{"compound": "organosilicate glass (SiCOH) with two methyl groups to three Si (modelled as Si27C18O45H54)", "system": "one CO2 molecule, at one cell's bottleneck, centred 1.68 Å from the nearest atom of the undisturbed glass, closest contact O to H 2.33 Å, at the transition state", "method": "r²SCAN+rVV10", "remark": "the glass is a bond-switching model", "7th highest guest harmonic frequency in the frozen-host approximation [cm⁻¹]": 100, "8th highest guest harmonic frequency in the frozen-host approximation [cm⁻¹]": 70}
{"compound": "CH2-bridged OSG (SiCOH) with CH2 at 25% of the bridging sites (modeled as Si32C16O48H32)", "system": "one HCl molecule, saddle point at the diffusion bottleneck in one simulation cell, ring of 10 Si + 3 C + 7 O, center 1.3 Å from the nearest unperturbed host atom, closest contact d(H–O) = 1.71 Å", "method": "r²SCAN+rVV10", "remark": "the glass is a bond-switching model; the top is approximate, as no saddle converged", "highest harmonic frequency of the guest (host atoms fixed) [cm⁻¹]": 2490, "ω_harm of the guest (2nd highest mode, fixed host) [cm⁻¹]": 670, "3rd highest harmonic frequency of the guest (host atoms fixed) [cm⁻¹]": 520, "4th highest guest harmonic frequency in the frozen-host approximation [cm⁻¹]": 230, "5th highest guest harmonic frequency in the frozen-host approximation [cm⁻¹]": 130}
{"compound": "reduced-density amorphous SiO2", "system": "one CO2 molecule, site of lowest insertion energy in one supercell, nearest atom of the unperturbed glass 2.93 Å from its center, tightest contact C–O 2.94 Å, thermal motion neglected", "method": "r²SCAN+rVV10", "remark": "the glass is a bond-switching model", "highest harmonic frequency of the guest (host atoms fixed) [cm⁻¹]": 2410, "ω_harm of the guest (2nd highest mode, fixed host) [cm⁻¹]": 1350, "3rd highest harmonic frequency of the guest (host atoms fixed) [cm⁻¹]": 640, "4th highest guest harmonic frequency in the frozen-host approximation [cm⁻¹]": 640, "5th highest guest harmonic frequency in the frozen-host approximation [cm⁻¹]": 120, "6th highest guest harmonic frequency in the frozen-host approximation [cm⁻¹]": 90}